DFT results

We ran DFT (r2SCAN) on the point defect Pt<sub>V</sub> in body-centered cubic V (Pt doping level: 6.25%) and found that its lattice constant a is 2.984 Å, its mean distance from the doped site to its 8 nearest neighbours is 2.624 Å and its change in volume per atom is 0.041 %.
When the ScNbSi(100) surface (space group P4/nmm) (7.7-Å-thick slab) is calculated with DFT (r2SCAN), the mean distance to the nearest neighbour is 2.685 Å, the distance between the film's outermost nuclei is 5.700 Å and the shortest distance between two atoms is 2.634 Å.
We ran PET-OMat-S+D3(BJ) (machine-learned potential) on the (0001) surface of rhombohedral NdOF (space group R-3m) (13.0 Å film) and found that its surface energy is 1.15 J/m2.
We ran DFT (PBEsol) on a 2D slab of PuCl<sub>3</sub> and found that its largest spin moment on one atom is 4.639 μB.
We ran DFT (r2SCAN) on PbGe4SeSTe3 (space group Cm) and found that its theoretical band gap is 0.57 eV.
When the point defect O<sub>i</sub><sup>×</sup> in Y<sub>6</sub>In<sub>2</sub>O (space group Fm-3m) (supercell size: 36 atoms) is calculated with DFT-LDA, the density of states within about 0.4 eV of the Fermi level is 0.813 states/eV per atom.
We ran DFT (PBEsol) on the scheelite-type LuVO<sub>4</sub>(101) surface (space group I4<sub>1</sub>/a) (4.5-Å-thick slab) and found that its ionization energy is 7.14 eV.
When the KAuC<sub>2</sub>(110) surface (space group P4/mmm) (14.9-Å-thick slab) is calculated with PET-OMAD-S (machine-learned potential), the surface energy is 0.13 J/m2.
We ran rev-vdW-DF2 on a neutral Ga interstitial in In4Ga2N5As (space group P1) (24-atom cell, from the pure elements) (remark: doubtful: it includes the strain energy of another functional's geometry) and found that its formation energy is 3.07 eV.
When the point defect Sb<sub>S</sub> (site 1 of 3) in ordered MoS<sub>0.75</sub>Te<sub>1.25</sub> (space group P1) (1 in every 6 substituted) is calculated with r2SCAN+rVV10, the theoretical gap between filled and empty levels is 0.000 eV.
We ran hybrid DFT (HSE06) on the point defect Li<sub>Na</sub> (site 1 of 2) in Na<sub>2</sub>MnSiO<sub>4</sub> (space group Pc) (1 in every 8 substituted) (remark: doubtful: it includes the strain energy of another functional's geometry) and found that its substitution energy is -0.34 eV.
When the TiTaPtAl<sub>3</sub>(010) surface (space group Amm2) (11.6-Å-thick slab) is calculated with DFT (r2SCAN), the density of states within about 0.2 eV of the Fermi level is 0.547 states/eV per atom.
When the point defect Cl<sub>P</sub> in GaP (1 in every 16 substituted) is calculated with MS-B86bl (remark: doubtful: it includes the strain energy of another functional's geometry), the substitution energy is 2.75 eV.
We ran DSH on the point defect Mo<sub>Sn</sub> in cubic BaSnO<sub>3</sub> (space group Pm-3m) (1 in every 7 substituted) and found that its net spin moment of the cell is 2 μB.
When the point defect Ge<sub>As</sub><sup>×</sup> in La<sub>2</sub>Ni<sub>2</sub>GeAs (space group P-6m2) (supercell size: 24 atoms) is calculated with DFT (r2SCAN), the mean outward shift of the defect site's first shell of neighbours is 0.007 Å and the largest shift of a host atom is 0.007 Å.
We ran hybrid DFT (HSE06) on Sn substituting for Si (site 2 of 2) in Pt10GeSi4 (space group P-1) (1 in 8) and found that its density of states within about 0.4 eV of the Fermi level is 0.173 states/eV per atom.
We ran HSE12s on the (010) surface of Sr2Zn3O5 (space group Immm) (4.2 Å film) and found that its ionization energy is 5.82 eV.
We ran DFT (r2SCAN) on the point defect Y<sub>Ba</sub> (site 2 of 2) in 9R-BaRuO<sub>3</sub> (space group R-3m) (1 in every 6 substituted) (remark: doubtful: the result may have an error that comes from the set-up or the analysis) and found that its mean distance from the doped site to its 12 nearest neighbours is 2.778 Å.
When the point defect Hf<sub>Nb</sub> (16-fold site) in Be<sub>3</sub>Nb (space group R-3m) (1 in every 12 substituted) is calculated with DFT (PBEsol), the substitution energy is 0.43 eV.
We ran DFT-LDA on the Y<sub>3</sub>CBi(10-10) surface (space group P6<sub>3</sub>/mmc) (5.8-Å-thick slab) (remark: doubtful: it includes the strain energy of another functional's geometry) and found that its surface energy is 0.84 J/m2.
We ran TM on a neutral Te vacancy (site 1 of 3) in Hg6SSe2Te3 (space group P1) (36-atom cell, from the pure elements) (remark: doubtful: it includes the strain energy of another functional's geometry) and found that its formation energy is 1.04 eV.
We ran hybrid DFT (HSE06) on a neutral Mo vacancy (14-fold site) in ZrTa5Mo6 (space group C2/m) (24-atom cell) and found that its density of states within about 0.4 eV of the Fermi level is 0.802 states/eV per atom.
We ran WC on the ScZrSi(100) surface (space group P4/nmm) (12.0-Å-thick slab) and found that its density of states within about 0.2 eV of the Fermi level is 0.973 states/eV per atom.
We ran hybrid DFT (HSE06) on a 2D slab of MgGeF<sub>4</sub> (space group P1) (layer count 1) and found that its ionization energy is 7.90 eV.
We ran DFT (r2SCAN) on ZnIn<sub>2</sub>Se<sub>4</sub> (space group P-42m) and found that its mean electron effective mass is 0.14 m_e.
When the point defect Ta<sub>i</sub><sup>×</sup> in Cs<sub>2</sub>TaBr<sub>6</sub> (space group Fm-3m) (supercell size: 36 atoms) is calculated with DFT (r2SCAN), the density of states within about 0.4 eV of the Fermi level is 0.626 states/eV per atom.
When the neutral v_Ta defect in monoclinic Ta2ReS5Se (space group Cm) (36-atom cell) is calculated with r2SCAN+D3(BJ), the density of states within about 0.4 eV of the Fermi level is 0.429 states/eV per atom.
When the point defect Sn<sub>Zn</sub> in Mg<sub>5</sub>Ag<sub>5</sub>Zn<sub>2</sub> (space group C2/m) (1 in every 6 substituted) is calculated with SevenNet-0 (machine-learned potential), the substitution energy is -0.12 eV.
We ran MS1 on the point defect Au<sub>i</sub><sup>×</sup> in Pd<sub>3</sub>Au<sub>12</sub>In (space group P4/mmm) (pure-element reservoirs, 32-atom supercell) (remark: doubtful: it includes the strain energy of another functional's geometry) and found that its formation energy is 2.49 eV.
When the Al<sub>6</sub>AsSb<sub>5</sub>(100) surface (space group C2) (6.4-Å-thick slab) is calculated with DFT (PBEsol), the work function is 5.08 eV.
When the InAlNSb(11-20) surface (space group P3m1) (7.8-Å-thick slab) is calculated with r2SCAN+D3(BJ), the ionization energy is 4.80 eV.
When the ordered In<sub>0.2</sub>Ga<sub>0.8</sub>As(010) surface (space group Cm) (8.1-Å-thick slab) is calculated with DFT (PBEsol), the electron affinity is 4.00 eV.